Computed values

Formula, Case, Functional, Remark, Result
reaction MoH2Cp2* → MoH2(Cp)* + (Cp)* on Mo(321) precovered with 6.6 CO per nm², A = 1.67 nm², harmonic transition-state theory on RPBE//rev-vdW-DF2, "an adsorbate's ring lies on the surface, and has nearly left its metal; the barrier may be too high, as the path starts above the reactants' lowest state; may be too fast, as any rise to the separated fragments isn't counted", log10 of the forward rate constant in s⁻¹ (200 °C) 4.8; log10 of the forward rate constant in s⁻¹ (300 °C) 6.2; log10 of the forward rate constant in s⁻¹ (400 °C) 7.2
decomposition of surface-bound BHCl to surface-bound BCl and hydrogen adatom on Rh(100), -, harmonic transition-state theory on RPBE//rev-vdW-DF2, the saddle is mainly another motion than the bond's breaking, "log10 of the forward rate constant in s⁻¹ (200 °C) 11.8; log10 of the forward rate constant in s⁻¹ (300 °C) 12.0; log10 of the forward rate constant in s⁻¹ (400 °C) 12.2; log10 of the backward rate constant in s⁻¹ (300 °C, per site at unit coverages) 1.5"
the reaction Ru(PhEt)(chd)* + O* → Ru(cyclo[CH2CHCHCHCHCH])(PhEt)* + OH* on Ru(10-15) precovered with 5.9 O per nm², "1.69 nm² cell, PhEt: ethylbenzene, chd: 1,3-cyclohexadiene", harmonic transition-state theory on r²SCAN+rVV10//rev-vdW-DF2, "the same calculation in rev-vdW-DF2 missed its lab check on clean surfaces' barriers; a bond is so stretched that an adsorbate may be little more than its pieces; the layer rearranges into a higher form than its reference, and a lower one may exist; the barrier may be far too high, as the path may not begin at the reactant's lowest pose; the search may have missed a lower arrangement of the layer; a lower path, on which other bonds change too, may exist; only an estimate, as no saddle converged; may be too fast, as any rise to the separated fragments isn't counted", "log10 of the forward rate constant in s⁻¹ (200 °C, per site at unit coverages) -0.8; log10 of the forward rate constant in s⁻¹ (300 °C, per site at unit coverages) 1.8; log10 of the forward rate constant in s⁻¹ (400 °C, per site at unit coverages) 3.6"
formation of cyclo[C(CCH2)CCHCHCH]* and H* from cyclo[C(CCH2)CHCHCHCH]* on the CoSi2(110) facet with Co/Si termination, -, harmonic transition-state theory on r²SCAN+rVV10//rev-vdW-DF2, the same calculation in rev-vdW-DF2 missed its lab check on barriers, "log10 of the forward rate constant in s⁻¹ (200 °C) 7.6; log10 of the forward rate constant in s⁻¹ (300 °C) 8.8; log10 of the forward rate constant in s⁻¹ (400 °C) 9.6; log10 of the backward rate constant in s⁻¹ (300 °C, per site at unit coverages) 6.2; log10 of the reaction probability per collision from the gas (300 °C) 0.0"
the reaction COOH* → COH* + O* on Ir(100), -, harmonic transition-state theory on r²SCAN+rVV10//rev-vdW-DF2, the same calculation in rev-vdW-DF2 missed its lab check on barriers, "log10 of the forward rate constant in s⁻¹ (200 °C) 4.1; log10 of the forward rate constant in s⁻¹ (300 °C) 5.6; log10 of the forward rate constant in s⁻¹ (400 °C) 6.6; log10 of the backward rate constant in s⁻¹ (300 °C, per site at unit coverages) 6.0"